When interstitial O next to a vacancy of Mo in Al8Mo3 (C2/m) (vacancy on the 2a Mo site, cell with β = 101°) is calculated with LAK + defect scattering theory (remark: not checked against measurements; only the initial slope, as a whole at.% may add far less), the Δρ$_{0}$,avg/c in the dilute limit is 314 μΩ cm per at.%.